Simulation summary

We ran HSE on TmCrS3 (P6322) (remark: 4f levels left out) and found that its computed Eg is 2.26 eV.
We ran HSE on Rb2PdAs2 (No. 63) and found that its computed Eg is 1.58 eV.
We ran DD-r2SCANH with spin-orbit coupling on LiYMgWN4 (Pna21) and found that its computed Eg is 4.67 eV.
When GaSiSe (R-3m) is calculated with HSE, the computed Eg is 1.59 eV.